Crystal & Symmetry & Method & Result \\
\hline
Zr$_{3}$Au$_{2}$Al$_{4}$ & C2/m & r2SCAN & average Bader volume per Zr atom 15.7 Å3; average Bader volume per Au atom 29.7 Å3; average Bader volume per Al atom 14.6 Å3 \\
Ni$_{5}$Cu$_{4}$ & I4/mmm & r2SCAN & lightness (L*) 83; CIELAB a* 1; CIE b* 4; chroma (C*$_{ab}$) 5 \\
SrAg$_{2}$P$_{2}$ & I4/mmm & r2SCAN & average QTAIM charge of Sr 1.46 e; average QTAIM charge of Ag 0.04 e; average QTAIM charge of P -0.77 e \\
K$_{2}$PbUO$_{6}$ & Fm$\bar{3}$m & r2SCAN shifted to the HSE06 gap + SOC & RI (long-wavelength limit) 2.17; high-frequency relative permittivity 4.70; n(589 nm) 2.30; energy at which direct absorption first reaches 1 per micrometre 2.86 eV; calculated onset–gap separation (E$_{onset}$ − E$_{gap}$) 0.14 eV; energy at which direct absorption first reaches 10 per micrometre 3.19 eV \\
Zr$_{2}$RhPd & Pmc2$_{1}$ & r2SCAN & ρλ along the worst axis 21.0 ×10⁻¹⁶ Ω m² \\
CrSnS$_{2}$ & Cm & r2SCAN+rVV10 & ΔE$_{f}$ -0.73 eV per atom \\
Cm$_{6}$TeO$_{12}$ & R$\bar{3}$ & HSE06 & calculated minimum direct band gap 3.19 eV; bandgap calculated with spin–orbit coupling (SOC) 2.72 eV \\
Li$_{5}$Pt$_{2}$Si & P$\bar{4}$m2 & r2SCAN & ε$_{2}$^inter(3 eV) 9.1; ε$_{2}$^inter(5 eV) 3.6 \\
SrPdCuZn & R3m & r2SCAN & bulk modulus 57 GPa \\
Nb$_{5}$W$_{3}$ & P4/mmm & r2SCAN & partial DOS of Nb 4d states at E$_{F}$ per eV and Nb atom 0.70; partial DOS of W 5d states at E$_{F}$ per eV and W atom 0.73 \\
La2C2Bi & C2/c & r2SCAN & plasma frequency 2.39 eV; RMS Fermi velocity 3.42 ×10⁵ m/s; electrical resistivity times electron MFP 31.2 ×10⁻¹⁶ Ω m²; minimum unscreened plasma frequency 1.97 eV; Drude plasma energy (maximum over directions) 2.62 eV; resistivity–mean free path product along the best axis 24.8 ×10⁻¹⁶ Ω m² \\
BiGa$_{3}$(BO$_{3}$)$_{4}$ & R32 & r2SCAN & pressure coefficient of the band gap dE_g/dP 29.5 meV/GPa; calculated volumetric deformation potential of the energy gap -5.37 eV; calculated volume deformation potential of the minimum direct band gap -4.63 eV; bulk modulus (K) 182 GPa \\
PdPt3Si2 & Pmc21 & r2SCAN & intensity reflection coefficient at 450 nm 49 %; intensity reflection coefficient at 550 nm 54 %; intensity reflection coefficient at 633 nm 57 %; intensity reflection coefficient at 650 nm 57 % \\
In$_{5}$Se$_{5}$Br & Pmn2$_{1}$ & r2SCAN+rVV10 & C$_{11}$ 74.1 GPa; C$_{12}$ 24.3 GPa; C$_{13}$ 27.9 GPa; C$_{22}$ 60.8 GPa; C$_{23}$ 28.2 GPa; C$_{33}$ 41.1 GPa \\
LaRuAsO & P4/nmm & r2SCAN & calculated energy gap 0.00 eV \\
CaNpZr$_{2}$O$_{8}$ & Cmmm & r2SCAN & electron m* (∥ b) 17 m_e; c-axis electron effective mass 24 m_e; m$_{e}$*[100] 25 m_e \\